Calculated properties

| Crystal | Space group | Case | Functional | Distance between the Ga-N neighbours that the load stretches most (at 27.5% tensile strain) [Å] | Distance between the Ga-N neighbours that the load stretches most (at 30% tensile strain) [Å] | Distance between the Ga-N neighbours that the load stretches most (at 32.5% tensile strain) [Å] |
|---|---|---|---|---|---|---|
| GaN | F-43m | in tension along [110], other stresses relaxed | r2SCAN | 2.181 | 2.206 | 2.203 |